With LAK on r²SCAN geometries, we obtain for an O atom (bonded to 2 In, 1 Ga and 1 Zn; 3.60 Å from the defect) at interstitial H (charge +1; as a hydroxyl; nearest metals Zn at 2.5 Å, Ga at 2.6 Å, Zn at 2.6 Å, In at 2.6 Å and In at 2.8 Å) in amorphous InGaZnO4 of low density (4.75 g/cm³) (remark: such values missed their lab check; a learned potential made the glass) a ¹⁷O quadrupole coupling constant (C_Q) of -1.96 MHz.